Calculated properties

1. ErNi2Si2 (I4/mmm), under biaxial strain of +1.5% in the (100) plane: PBEsol average DOS within approximately ±0.2 eV of the Fermi level 1.499 states/eV per atom, spin polarisation near the Fermi level -54.01 %, highest spin moment of any atom 2.576 μB, mean in-plane normal stress in the tension-positive convention 3.346 GPa
2. PbSiGe2 (R3m): r2SCAN average DOS within approximately ±0.2 eV of the Fermi level 0.106 states/eV per atom
3. Sn2FeNbO6 (P4/mmm): PBE average DOS within approximately ±0.2 eV of the Fermi level 0.336 states/eV per atom, spin polarisation near the Fermi level -53.11 %, highest spin moment of any atom 2.840 μB
4. Ge2TiZr (P4/mmm): r2SCAN average DOS within approximately ±0.2 eV of the Fermi level 0.236 states/eV per atom, relative total energy (P-6m2 phase taken as zero) 34.95 meV atom⁻¹
5. Mo3W (P2/m), ε_[100] = +3%, uniaxial: PBE average DOS within approximately ±0.2 eV of the Fermi level 0.585 states/eV per atom, mean magnitude of the group velocity on the Fermi surface 6.906 10⁵ m/s, strain energy 11.58 meV atom⁻¹, σ (uniaxial, tension positive) 7.911 GPa
6. AlLa2O6Ru (R-3): PBEsol (remark: doubtful: the average over energy may be far from the value at the Fermi level itself, and can even change the other way) average DOS within approximately ±0.2 eV of the Fermi level 0.490 states/eV per atom
7. L12 HfRh3: PBE average DOS within approximately ±0.2 eV of the Fermi level 0.900 states/eV per atom, mean magnitude of the group velocity on the Fermi surface 4.215 10⁵ m/s
8. A15 PbV3, ε_[111] = -0.8%, uniaxial: PBE average DOS within approximately ±0.2 eV of the Fermi level 1.351 states/eV per atom, strain energy 0.008 meV atom⁻¹, σ (uniaxial, tension positive) -0.182 GPa